DFT results

added chlorine atom in amorphous Ti₄₂Si₈N₅₀, in one cell, at the highest saddle of the easiest endless path, with nearby atoms Si 2.08, Ti 2.35, Ti 2.67, Ti 2.73 Å away, without zero-point energy
functional: r2SCAN meta-GGA
remark: not checked against measurements; the glass itself settled at a saddle, which makes this unsure; for H in metallic glasses such barriers are mostly above the measured ones; a learned potential made the glass
permeation activation energy E_P per atom with respect to Cl₂ gas: 1.93 eV

added fluorine atom in amorphous Ti₃₇Al₂₇C₃₆, in one cell, at the highest saddle of the easiest endless path, with nearby atoms Al 1.78, Ti 2.06, Al 2.21 Å away, without zero-point energy
functional: PBEsol on rescaled r²SCAN geometries
remark: not checked against measurements; for H in metallic glasses such barriers are mostly above the measured ones; a learned potential made the glass
permeation activation energy E_P per atom with respect to F₂ gas: -2.30 eV

added hydrogen atom in amorphous Ti₄₂Si₈N₅₀, in one cell, at the highest saddle of the easiest endless path, with nearby atoms N 1.51, Ti 1.88, Si 1.94 Å away, without zero-point energy
functional: RPBE on rescaled r²SCAN geometries
remark: not checked against measurements; for H in metallic glasses such barriers are mostly above the measured ones; a learned potential made the glass
permeation activation energy E_P per atom with respect to H₂ gas: 0.98 eV